DFT results

Formula  Symmetry  System  Theory  Result
Ti5AlSb2  I4/mcm  (110) surface, ending in 2 Ti over Sb and, on the other side, ending in Ti2Sb2 over 2 Ti  DFT-r2SCAN  γ_avg 1.70 J/m²; isotropic part of the mean tensile surface stress 2.0 N/m
Ru2B3  P63/mmc  (0001) surface, ending in B over Ru, B and B and, on the other side, ending in Ru over B and B  DFT-r2SCAN  γ_avg 3.82 J/m²; isotropic part of the mean tensile surface stress -1.0 N/m
strontium yttrium tantalum oxide (Sr2YTaO6)  P2_1/c, #14  (001) surface plane, top layer 2 O, then YTa and, on the other side, top layer O, then 2 Sr  DFT-r2SCAN  γ_avg 1.20 J/m²; height of occupied surface states above the valence-band maximum (VBM) 0.81 eV; isotropic part of the mean tensile surface stress 0.9 N/m
manganese vanadium germanide (Mn2VGe)  Fm-3m, #225  (111) surface plane, top layer a half layer of Mn, then Ge and, on the other side, top layer a half layer of Mn, then V  DFT-r2SCAN  γ_avg 1.75 J/m²; isotropic part of the mean tensile surface stress 1.3 N/m
copper manganese titanium sulfide (Cu2MnTi3S8)  R-3m, #166  (01-12) surface plane, top layer MnTiS4, then Cu and, on the other side, top layer Cu, then Ti2S4  DFT-r2SCAN  γ_avg 0.53 J/m²; isotropic part of the mean tensile surface stress 0.7 N/m
strontium rhodium iridium antimonide (Sr2Rh3IrSb4)  P-4m2, #115  (101) surface plane, top layer a half layer of Sr, then IrSb and, on the other side, top layer a half layer of Sr, then RhSb  DFT-r2SCAN  γ_avg 0.86 J/m²; isotropic part of the mean tensile surface stress 1.0 N/m
barium cerium iron sulfide (BaCe2FeS5)  I4/mcm, #140  (001) surface plane, top layer 0.5 Ba (out of BaFe), then 2 S and, on the other side, top layer Ba0.5Fe (out of BaFe), then 2 S  DFT-r2SCAN  γ_avg 0.85 J/m²; isotropic part of the mean tensile surface stress 0.1 N/m
uranium technetium silicide (U4Tc7Si6)  Im-3m, #229  (110) surface plane, top layer 2 Tc, then 2 Si and, on the other side, top layer U2TcSi2, then 2 Tc  DFT-r2SCAN  γ_avg 2.14 J/m²; isotropic part of the mean tensile surface stress 1.3 N/m